Within r2SCAN+rVV10, the etch step (*O)3SiCl + H2O(g) → (*O)2SiCl(OH) + *OH (H2O breaking the Si-O back bond) on α-cristobalite SiO2(101) surface with a coverage of 4.9 Cl/nm² (in-plane cell area of 1.63 nm²) (remark: not checked against measurements) is found to have an adsorption energy E_ads before reaction (negative = exothermic) of -0.29 eV and a ΔE_rxn from isolated reactants to product of -0.14 eV.